Calculated properties

Formula	Space group	Case	Method	Remark	Result
the reactant complex of the gas-phase ligand exchange ScCl3 + Zn(C2H5)2 → Sc(C2H5)Cl2 + Zn(C2H5)Cl	-	singlet	ωB97M-V//ωB97X-D3(BJ)	not checked against measurements	enthalpy minus the summed enthalpies of the isolated reactants, all at 298 K -119.0 kJ mol⁻¹
N atom adsorbed on the amorphous InGaZnO4 surface at 6.9 OH/nm²	-	coverage 0.86 per nm²	HSE06-D3//r2SCAN+rVV10	not checked against measurements; one small patch, and a learned potential made the glass; the surface is metastable, as it has a lower form; a bond of the surface opens	E_ad (negative values indicate attraction to the surface) -1.81 eV; adsorption energy with respect to 1/2 N2(g) 3.10 eV
near-interfacial H_i defect in an a-Al2O3/a-InGaZn4O7 stack	-	1.2 Å into the amorphous InGaZn4O7 from interface 1, bonded to 1 O at charge +1, bonded to 1 In at charge -1	HSE	one site in one model; a metastable level; the glass itself may hold the carrier; this method missed its lab check; includes rebonding	ΔQ = (Σ m_i ΔR_i²)^½ between charge states 0 and -1 14.2 amu^½ Å
reaction CF3SF5(g) + e⁻ → SF5CF2⁻(g, weakly bound fragment complex) + F(g)	-	parent molecule: trifluoromethylsulfur pentafluoride	PBE0-D3(BJ)//ωB97X-D3(BJ)	not checked against measurements	thermochemical reaction threshold ΔE(0 K) 2.34 eV
diamond cubic Si	Fd-3m, #227	defect pair of C at an interstitial site and Sn at a substitutional site (C_i–Sn_Si), charge +1, spin 1/2, about Cs symmetry, nucleus: C with 3 Si at 1.78 to 1.83 Å, part of the defect and with the most spin	HSE	sensitive to the k-mesh; rough, as it's sensitive to the k-mesh	principal ¹³C hyperfine coupling constant of smallest magnitude 6.71 MHz; principal ¹³C hyperfine coupling constant of intermediate magnitude 7.52 MHz; principal ¹³C hyperfine coupling constant of largest magnitude 155 MHz; core-polarization correction to the ¹³C Fermi-contact hyperfine coupling -58.4 MHz
β-Si3N4	-	Ge-on-N substitution (GeN), on the N site with 3 Si neighbours at a mean 1.73 Å, net spin 1 μB at charge 0 and 0 μB at charge -1, in a metastable form at charge -1	r2SCAN + one-dimensional multiphonon theory with HSE06 coupling	one charge is never the lowest (negative U); depends on where the coupling is taken; such values missed their lab check badly, and real capture can be far faster	electron capture cross section by direct multiphonon emission at 300 K for the defect in charge state 0 2.2e-18 cm²
loss of one H atom from adsorbed CH3NH2 to the Ni(111) surface, leaving CH2NH2* and H*	-	-	harmonic transition-state theory on optB88-vdW//rev-vdW-DF2	the same calculation in rev-vdW-DF2 missed its lab check on barriers	log₁₀ of the forward rate constant k_f (s⁻¹) at 200 °C 3.3; log₁₀ of the forward rate constant k_f (s⁻¹) at 300 °C 4.9; log₁₀ of the forward rate constant k_f (s⁻¹) at 400 °C 6.0; log10 of the reverse rate constant in s⁻¹ at 300 °C, per site at unit coverages 5.9; log10 of the reaction probability per incident gas molecule at 300 °C -2.0
the reaction Zn(C2H5)Cl* → ZnCl* + C2H5* on Ru(0001)	-	-	r2SCAN+rVV10//rev-vdW-DF2	the same calculation in rev-vdW-DF2 missed its lab check; only an estimate, as no saddle converged; a reactant or product has no intact minimum	transition-state energy relative to the gas-phase reactant -0.37 eV
amorphous In-Ga-Zn oxide (In:Ga:Zn = 5:1:6)	-	In atom (neighbours O at 2.06, 2.10, 2.20 and 2.28 Å; H at 1.80 Å; nearest metal Zn at 2.97 Å; 1.8 Å from the defect) at an O vacancy holding one H (charge +1; as H on metal; the missing O was bonded to 2 In and 2 Zn; nearest metals Zn at 2.0 Å, In at 2.3 Å, Zn at 2.4 Å, In at 2.5 Å and Zn at 2.9 Å)	r2SCAN ΔSCF	not checked against measurements; a learned potential made the glass; without the cell's charged background, about 0.2 eV higher per unit of positive charge	In 3d XPS binding energy shift vs. the mean over In atoms in the defect-free film 0.11 eV
Al(MeCp)Cl adsorbed on Al/Sc-terminated Al3Sc(111)	-	-	rev-vdW-DF2	-	d_min(Al_ads-Al_surf) 2.57 Å; closest Al(ads)–Sc(surf) contact 2.98 Å; closest C(ads)–Sc(surf) contact 2.79 Å; closest Cl(ads)–Sc(surf) contact 2.68 Å; longest C-C bond length in the adsorbate 1.49 Å; adsorbate Al–C bond length 2.05 Å
gaseous Ru(C6H6)2	-	name: bis(benzene)ruthenium	binary-encounter-Bethe (BEB) theory on Hartree-Fock orbitals with an ωB97M-V threshold	not checked against measurements; Hartree-Fock's electronic state may differ from DFT's	Maxwellian electron-impact ionization rate coefficient at T_e = 2 eV 2.2e-15 m³/s; Maxwellian electron-impact ionization rate coefficient at T_e = 3 eV 1.1e-14 m³/s; Maxwellian electron-impact ionization rate coefficient at T_e = 5 eV 5.6e-14 m³/s; Maxwellian electron-impact ionization rate coefficient at T_e = 10 eV 2.5e-13 m³/s
gas-phase reaction Ni(dmamp)2 + H2 → NiH(dmamp) + Hdmamp	-	dmamp: 1-dimethylamino-2-methyl-2-propoxo	PBE0-D3(BJ)	not checked against measurements; the saddle lies below the separated products; a ground state's spin is unsure; the products need a change of spin; oxidative addition wasn't searched	ΔH‡ (298 K), one step, relative to separated reactants 108.1 kJ mol⁻¹; ΔS^‡ of the elementary step at 298 K and 1 bar, vs. separated reactants -108 J/(mol K)
clean Ge(001)-(2×1) surface	-	neutral Si atom on Ge's site, 1.28 nm² cell	rev-vdW-DF2//r2SCAN+rVV10	r2SCAN+rVV10 missed its lab check	segregation energy from the ninth to the sixth atomic layer, negative if favourable 0.00 eV
Al2SiO5 with an amorphous structure	-	reaction Al-O + HF → Al-F + H-O of one molecule with one Al-O bond, at one 1.8 Å bond picked as typical, with the attacked Al bonded to 4 O, and the leaving O to 3 Al at angles of 123° and 127° to the bond	PBE0-D3(BJ) on r2SCAN+rVV10 geometries	the same calculation in r2SCAN+rVV10 missed its lab check on reaction energies; a learned potential made the glass; other bonds change too; the search is unsure in glasses with a metal; the molecule falls apart with no barrier; the attacked bond doesn't fully break	net reaction energy E_rxn (reference: molecule in vacuum and empty glass matrix, negative values favorable) 0.21 eV
gas-phase ion-pair formation e⁻ + Sb(vinyl)3 → Sb(vinyl)2⁺ + C2H3⁻ + e⁻	-	-	B2GP-PLYP-D3(BJ)//ωB97X-D3(BJ)	not checked against measurements	thermochemical reaction threshold ΔE(0 K) 9.21 eV
vacant O site in amorphous In–Ga–Zn oxide (In:Ga:Zn = 2:1:3)	-	mean over sites, Fermi level at the conduction band minimum, against ½O2	HSE	a learned potential made the glass; not checked against measurements	energy required to form the defect in charge state +2 2.85 eV